We ran DFT-r2SCAN on an O atom (bonded to 3 Ga and 1 Zn; 2.63 Å from the defect) at interstitial H (charge -1; as a hydroxyl; nearest metals Ga at 2.3 Å, Ga at 2.4 Å, Zn at 2.4 Å, In at 2.6 Å and Zn at 2.7 Å) in amorphous InGaZnO4 (remark: not checked against measurements; a learned potential made the glass; it may ionize in a larger cell; metals trap two of the electrons, and in HSE06 such forms are almost never as stable as charge +1; includes a lasting rearrangement of the glass; without the cell's charged background, about 0.2 eV higher per unit of positive charge; with the core hole its sign may differ) and found that its initial-state O 1s binding-energy shift (relative to its element's mean in the defect-free film) is 0.26 eV and its initial-state O 1s binding-energy shift (relative to the same atom without the defect) is -0.35 eV.